Q: What does SOGGA11 give for monoclinic In$_{8}$AsP$_{3}$Sb$_{4}$ in C2, No. 5 (remark: doubtful: the gap is so narrow that the bands may be inverted)?
A: The average electron effective mass is 0.02 m₀.

Task: estimate the GLLB-SC result for orthorhombic RbHg$_{2}$ScTe$_{4}$ in I222, No. 23 (+0.75% shear, axes [010] and [100]).
Answer: average electron effective mass 0.57 m₀